crystal	symmetry	system	method	density of states within about 0.2 eV of the Fermi level [states/eV per atom]
Si2GeSn	P3m1	-3% (10-10) biaxial strain	HSE	0.066